DFT results

- Pt3Nb2S8Se2 (P-3m1, no. 164): LDA density of states within about 0.4 eV of the Fermi level 0.373 states/eV per atom